Simulation summary

Task: estimate the DFT (PBE) result for a sheet of TaS2 (under +1% of biaxial strain in its plane).
Answer: unit cell dimension a 3.373 Å and distance between the outermost atomic planes 3.110 Å

Task: estimate the PBE+D3(BJ) result for triclinic BiSb3Se4Te2 [P1].
Answer: unit cell dimension a 4.135 Å, lattice parameter b 7.173 Å and unit cell dimension c 9.932 Å

Q: What does DFT (PBE) give for F incorporated on the O sublattice in tetragonal HfO2 [P42/nmc] (biaxial ε_∥ = -3% on (001), 6.25% F)?
A: The unit cell dimension a is 3.481 Å, the unit cell dimension c is 5.348 Å, the average nearest-neighbor distance at the 2-coordinate dopant site is 2.081 Å and the relative change in mean atomic volume is 0.111 %.

Task: estimate the DFT (PBEsol) result for tetragonal Ba2TiSnO6 [P4mm].
Answer: unit cell dimension a 5.717 Å and unit cell dimension c 4.135 Å